{"formula": "AgZnAl intermetallic", "sg": "P3m1", "xc": "r²SCAN", "bandwidth of hyperbolic dispersion [eV]": 0.00, "absorptive part ε2 of the interband dielectric function averaged from 800 to 2500 nm": 61}
{"formula": "strontium platinum aluminum silicide SrPt2AlSi", "sg": "I-4m2", "xc": "r²SCAN", "bandwidth of hyperbolic dispersion [eV]": 0.00, "absorptive part ε2 of the interband dielectric function averaged from 800 to 2500 nm": 32}
{"formula": "Y2Pd3Ag2 intermetallic", "sg": "C2/m", "xc": "r²SCAN", "bandwidth of hyperbolic dispersion [eV]": 0.00, "absorptive part ε2 of the interband dielectric function averaged from 800 to 2500 nm": 33}
{"formula": "Al1 As1 Cr1 O6", "sg": "P-31c", "xc": "r²SCAN+U", "bandwidth of hyperbolic dispersion [eV]": 0.19, "absorptive part ε2 of the interband dielectric function averaged from 800 to 2500 nm": 3.3}
{"formula": "C1 La3 Se2", "sg": "C2/c", "xc": "r²SCAN+rVV10", "bandwidth of hyperbolic dispersion [eV]": 0.00, "absorptive part ε2 of the interband dielectric function averaged from 800 to 2500 nm": 2.5}
{"formula": "ordered HfPtCuIn0.5Al0.5", "sg": "P-4m2", "xc": "r²SCAN", "bandwidth of hyperbolic dispersion [eV]": 0.00, "absorptive part ε2 of the interband dielectric function averaged from 800 to 2500 nm": 20}
{"formula": "Ba2Zn4Ga", "sg": "P21/m", "xc": "r²SCAN", "bandwidth of hyperbolic dispersion [eV]": 0.00, "absorptive part ε2 of the interband dielectric function averaged from 800 to 2500 nm": 34}
{"formula": "Dy4BIBr4", "sg": "C2/m", "xc": "r²SCAN+rVV10", "bandwidth of hyperbolic dispersion [eV]": 0.61, "absorptive part ε2 of the interband dielectric function averaged from 800 to 2500 nm": 2.1}
{"formula": "BaPd3Pt2 intermetallic", "sg": "P6/mmm", "xc": "r²SCAN", "bandwidth of hyperbolic dispersion [eV]": 0.00, "absorptive part ε2 of the interband dielectric function averaged from 800 to 2500 nm": 37}
{"formula": "Ca3PtCu", "sg": "Pmmn", "xc": "r²SCAN", "bandwidth of hyperbolic dispersion [eV]": 0.00, "absorptive part ε2 of the interband dielectric function averaged from 800 to 2500 nm": 24}
{"formula": "yttrium nickel boride YNi2B2", "sg": "C2/c", "xc": "r²SCAN", "bandwidth of hyperbolic dispersion [eV]": 0.00, "absorptive part ε2 of the interband dielectric function averaged from 800 to 2500 nm": 33}
{"formula": "SrMg9Pt2 intermetallic", "sg": "I4_1/amd", "xc": "r²SCAN", "bandwidth of hyperbolic dispersion [eV]": 0.00, "absorptive part ε2 of the interband dielectric function averaged from 800 to 2500 nm": 50}
{"formula": "Ba2 Bi1 Ge3 Pd4", "sg": "P-4m2", "xc": "r²SCAN", "bandwidth of hyperbolic dispersion [eV]": 0.00, "absorptive part ε2 of the interband dielectric function averaged from 800 to 2500 nm": 35}
{"formula": "ordered SrIn0.75Ga0.25", "sg": "Pmm2", "xc": "r²SCAN", "bandwidth of hyperbolic dispersion [eV]": 0.92, "absorptive part ε2 of the interband dielectric function averaged from 800 to 2500 nm": 18}
{"formula": "Ca2PdGa2 intermetallic", "sg": "C2/m", "xc": "r²SCAN", "bandwidth of hyperbolic dispersion [eV]": 0.00, "absorptive part ε2 of the interband dielectric function averaged from 800 to 2500 nm": 38}
{"formula": "Sc4FePd3 intermetallic", "sg": "P4/mmm", "xc": "r²SCAN", "bandwidth of hyperbolic dispersion [eV]": 0.00, "absorptive part ε2 of the interband dielectric function averaged from 800 to 2500 nm": 23}
{"formula": "calcium magnesium rhodium silicide Ca2MgRh5Si2", "sg": "P4/mbm", "xc": "r²SCAN", "bandwidth of hyperbolic dispersion [eV]": 0.00, "absorptive part ε2 of the interband dielectric function averaged from 800 to 2500 nm": 33}
{"formula": "NdCu4Al8 intermetallic", "sg": "I4/mmm", "xc": "r²SCAN", "bandwidth of hyperbolic dispersion [eV]": 0.00, "absorptive part ε2 of the interband dielectric function averaged from 800 to 2500 nm": 57}
{"formula": "Sc2RuAu intermetallic", "sg": "P4/mmm", "xc": "r²SCAN", "bandwidth of hyperbolic dispersion [eV]": 0.00, "absorptive part ε2 of the interband dielectric function averaged from 800 to 2500 nm": 20}
{"formula": "Y2RuPdAl4", "sg": "Amm2", "xc": "r²SCAN", "bandwidth of hyperbolic dispersion [eV]": 0.00, "absorptive part ε2 of the interband dielectric function averaged from 800 to 2500 nm": 33}
{"formula": "Mg6Ag2Ga intermetallic", "sg": "Immm", "xc": "r²SCAN", "bandwidth of hyperbolic dispersion [eV]": 0.00, "absorptive part ε2 of the interband dielectric function averaged from 800 to 2500 nm": 74}
{"formula": "Y2MgCu intermetallic", "sg": "Cmcm", "xc": "r²SCAN", "bandwidth of hyperbolic dispersion [eV]": 0.00, "absorptive part ε2 of the interband dielectric function averaged from 800 to 2500 nm": 35}
{"formula": "YCoIrSi2", "sg": "I-4m2", "xc": "r²SCAN", "bandwidth of hyperbolic dispersion [eV]": 0.00, "absorptive part ε2 of the interband dielectric function averaged from 800 to 2500 nm": 29}
{"formula": "LaMg4Al2 intermetallic", "sg": "Cmmm", "xc": "r²SCAN", "bandwidth of hyperbolic dispersion [eV]": 0.00, "absorptive part ε2 of the interband dielectric function averaged from 800 to 2500 nm": 37}
{"formula": "Cu1 Mg3 Pt1 Rh1 Y3", "sg": "P-6", "xc": "r²SCAN", "bandwidth of hyperbolic dispersion [eV]": 0.00, "absorptive part ε2 of the interband dielectric function averaged from 800 to 2500 nm": 43}
{"formula": "C1 P1 S2 Sc4", "sg": "P2/m", "xc": "r²SCAN", "bandwidth of hyperbolic dispersion [eV]": 0.00, "absorptive part ε2 of the interband dielectric function averaged from 800 to 2500 nm": 1.1}
{"formula": "ScMgZr2", "sg": "P4mm", "xc": "r²SCAN", "bandwidth of hyperbolic dispersion [eV]": 0.00, "absorptive part ε2 of the interband dielectric function averaged from 800 to 2500 nm": 45}
{"formula": "Ti3Ni2In3 intermetallic", "sg": "P-62m", "xc": "r²SCAN", "bandwidth of hyperbolic dispersion [eV]": 0.00, "absorptive part ε2 of the interband dielectric function averaged from 800 to 2500 nm": 38}
{"formula": "Fe5Ga intermetallic", "sg": "Cmmm", "xc": "r²SCAN", "bandwidth of hyperbolic dispersion [eV]": 0.00, "absorptive part ε2 of the interband dielectric function averaged from 800 to 2500 nm": 34}
{"formula": "SrMg10Zn2 intermetallic", "sg": "Fmmm", "xc": "r²SCAN", "bandwidth of hyperbolic dispersion [eV]": 0.00, "absorptive part ε2 of the interband dielectric function averaged from 800 to 2500 nm": 62}
{"formula": "SrAg10Ga2 intermetallic", "sg": "Fmmm", "xc": "r²SCAN", "bandwidth of hyperbolic dispersion [eV]": 0.00, "absorptive part ε2 of the interband dielectric function averaged from 800 to 2500 nm": 54}
{"formula": "strontium platinum silver silicide Sr2Pt3AgSi4", "sg": "P-4m2", "xc": "r²SCAN", "bandwidth of hyperbolic dispersion [eV]": 0.00, "absorptive part ε2 of the interband dielectric function averaged from 800 to 2500 nm": 40}